PBE+D3 predicts that the (100) surface plane of cadmium(II) oxide (CdO) in P42/mnm (slab thickness = 6.1 Å) has an electron affinity (EA) of 4.7 eV. HSE06@PBE predicts that the (111) surface of antifluorite Rb2S in Fm-3m (13.6 Å film) has an electron affinity (EA) of 1.0 eV.